Computed values

Sn (space group C2/m) / PBEsol / mean density of states in a window of roughly ±0.2 eV centred on E<sub>F</sub> 0.071 states/eV per atom